| Compound | Case | Method | Remark | Vacuum work function [eV] |
|---|---|---|---|---|
| ordered Sn2.5Ge2.5H2 | freestanding sheet, chlorine replacing the outermost hydrogen | PBE+D3(BJ) | doubtful | 6.23 |